DFT results

Bi4CaHg2Mg3 (space group P2/m, No. 10) by r2SCAN+rVV10 => formation energy -0.3 eV/atom
GeMn2Nb4 (space group P6/mmm, No. 191) by r²SCAN => formation energy -0.2 eV/atom
Na4SSe4W (space group P212121, No. 19) by r²SCAN => formation energy -1.0 eV/atom
Cu2O3 (space group R-3c, No. 167) by r2SCAN+U+rVV10 => formation energy -0.5 eV/atom
Mo5O12 (space group Pbcn, No. 60) by r2SCAN+U => formation energy -2.0 eV/atom
Mo3Bi (space group P2/m) by r2SCAN+rVV10 => formation energy 0.0 eV/atom
CoO6Pd2Zr (space group Cmmm, No. 65) by r2SCAN+U => formation energy -1.6 eV/atom
YScO2(O2) (space group P-1) by r²SCAN => formation energy -3.2 eV/atom
F2NTa (space group P4/nmm, No. 129) by r2SCAN+rVV10 => formation energy -2.4 eV/atom
O2SeZn3 (space group P21, No. 4) by r2SCAN+rVV10 => formation energy -1.3 eV/atom
NiSn2Te3 (space group P-3m1, No. 164) by r2SCAN+rVV10 => formation energy -0.1 eV/atom
zircon-type CrO4Y by r2SCAN+U => formation energy -2.8 eV/atom